{"compound": "BaSb2", "space_group": "P6/mmm, no. 191", "method": "r2SCAN+D3(BJ)", "DOS within ~0.2 eV of EF [states/eV per atom]": 0.546, "average electron speed at the Fermi level [10⁵ m/s]": 4.758}